DFT results

Task: estimate the rev-vdW-DF2 result for Co(EtCp)2 adsorbed on Si-terminated CoSi2(111) precovered with 2.7 N(CH3)2 per nm² (cell cross-section 1.49 nm^2).
Answer: longest carbon-carbon bond length in the adsorbate 1.53 Å and longest Co-C bond length in the adsorbate 2.08 Å

Task: estimate the PBEsol on HSE06 geometries result for Ir on In's site in bixbyite In2O3 in Ia-3 (charge +1, spin 1/2, on the In site with 6 O at a mean 2.18 Å, about Ci symmetry, nucleus: Ir with 6 O at 2.00 to 2.06 Å, part of the defect and with the most spin) (remark: transition-metal guests' couplings missed their lab check; the orbital term is left out, and may be large; the isotropic part lacks core polarization).
Answer: anisotropic ¹⁹³Ir hyperfine constant b (A∥ = a + 2b) -20.8 MHz

Task: estimate the r2SCAN on HSE06 geometries result for a S-on-O substitution in wurtzite zinc oxide in P6$_3$mc (charge +1, spin 1/2, about C1 symmetry, nucleus: Zn with 3 O at 1.95 to 1.96 Å and 1 S at 2.27 Å, 2.27 Å from the atom with the most spin) (remark: this charge is never the stable one; not fully relaxed; probably depends on the cell's size; sensitive to the k-mesh).
Answer: zinc-67 nuclear quadrupole coupling constant (NQCC) 12.1 MHz and atomic spin population (Voronoi partitioning) 0.005 electrons

Task: estimate the r2SCAN meta-GGA result for In at the Mo(110)/Si-terminated 3C-SiC(111) coincidence interface (solute coverage 1 atom per 0.84 nm², 6:5 coincidence cell, 19.5° rotation, SiC strained 2.3% and 0.2%) (remark: not checked against measurements; an idealized interface, with no sites tried inside the SiC).
Answer: ΔE$_{seg}$ (free surface) for a solute moving from a bulk Mo substitutional site onto the Mo fracture surface, negative if bound -2.36 eV

Q: What does B3LYP-D4/C-PCM give for the second transition state in the aqueous cleavage of the Si-N bond of SiF3-NHSi(OH)3 (a cluster model of silicon nitride) by water (3 further explicit waters, in pure water, associative path; at this point: H transfer)?
A: The Si(central)–N(leaving) bond length is 1.728 Å and the imaginary-mode frequency ν$_i$ (magnitude) is 368 cm^-1.

Q: What does harmonic transition-state theory on RPBE//rev-vdW-DF2 give for CH$_3$CHO* → CH$_3$CO* + H* on η2-CuAl(001) (Al/Cu-terminated, axis convention b < c < a)?
A: The log10 of the forward rate coefficient in s⁻¹ at 200 °C is 6.8, the log10 of the forward rate coefficient in s⁻¹ at 300 °C is 7.8, the log10 of the forward rate coefficient in s⁻¹ at 400 °C is 8.6, the log10 of the reverse rate constant in s⁻¹ at 300 °C, per site at unit coverages is 9.8 and the log10 of the reactive sticking coefficient at 300 °C is -0.2.

Task: estimate the RPBE on rescaled r2SCAN geometries result for Ar at a vacancy trap on the Ta sublattice of tantalum nitride in P$\bar{6}$2m (most stable Ta vacancy site, Ar with 3 N and 1 Ta neighbors) (remark: not checked against measurements; the small cell strains the interstitial, raising its energy; includes the vacancy's move to another kind of site).
Answer: E$_b$ of interstitial Ar to the vacancy (no ZPE, E$_b$ > 0 for attraction) 6.85 eV and vacancy trap binding energy for the argon interstitial (attraction positive, r2SCAN ZPVE included) 6.87 eV

Task: estimate the PBEsol on HSE06 geometries result for a Li–S defect pair ($\mathrm{Li_{Ga}}$–$\mathrm{S_{N}}$) in wurtzite gallium nitride in P6$_3$mc (charge 0, spin 1/2, about Cs symmetry, nucleus: N with 4 Ga at 1.94 to 1.96 Å, 3.0 Å from the atom with the most spin, mean of 2 alike).
Answer: ¹⁴N isotropic hyperfine coupling constant 2.35 MHz, nitrogen-14 anisotropic hyperfine parameter (A∥ − a)/2 2.64 MHz, ¹⁴N nuclear quadrupole coupling constant 0.18 MHz and atomic spin population (Voronoi partitioning) 0.050 electrons